According to PBE, AlGaO3 in R3c (+1.6% biaxial strain in the (0001) plane) has an a-axis lattice constant of 5.016 Å, a unit cell dimension c of 13.22 Å, a mass per unit volume of 5.006 g/cm^3, an average nearest-neighbour interatomic distance of 1.919 Å, a min. Ga–1NN distance of 1.955 Å and a distance from Ga to its farthest first-shell neighbor of 2.134 Å.

At the PBEsol level, Ni3Co2Si10 in I4/mmm shows an a-axis lattice constant of 3.776 Å, a unit cell dimension c of 26.71 Å, a mass per unit volume of 5.013 g/cm^3, an average nearest-neighbour interatomic distance of 2.300 Å, a min. Si–1NN distance of 2.291 Å and a distance from Si to its farthest first-shell neighbor of 2.707 Å.

According to PBE+U, V6Cs2O13 in C2/m has an a-axis lattice constant of 16.46 Å, a b of 3.943 Å, a unit cell dimension c of 9.022 Å and a β angle of the conventional unit cell of 101.0 degrees.

At the r2SCAN level, Zn2ScSe3F in P-6m2 (at 2 GPa) shows an a-axis lattice constant of 3.742 Å, a unit cell dimension c of 9.948 Å, a mass per unit volume of 5.942 g/cm^3, an average nearest-neighbour interatomic distance of 2.490 Å, a min. Se–1NN distance of 2.615 Å and a distance from Se to its farthest first-shell neighbor of 2.923 Å.